Calculated properties

- Ba2RuH6 (space group Fm-3m): HSE06 calculated electronic band gap 3.20 eV
- C3H4BrN3O3Pb (space group Pna21): HSE06 calculated electronic band gap 4.30 eV
- Sr3MgH8 (space group P63mc): r²SCAN calculated electronic band gap 3.52 eV
- FrAuS (space group Cmcm): HSE06 calculated electronic band gap 2.61 eV
- AuGaSe2 (space group Cc): HSE06 calculated electronic band gap 1.83 eV
- Rb2HfI4Br2 (space group I4/mmm): HSE06 calculated electronic band gap 3.06 eV
- AgCuIn2Te4 (space group I-42m): HSE06 calculated electronic band gap 0.72 eV
- La6PtAu5 (space group Immm): r²SCAN calculated electronic band gap 0.00 eV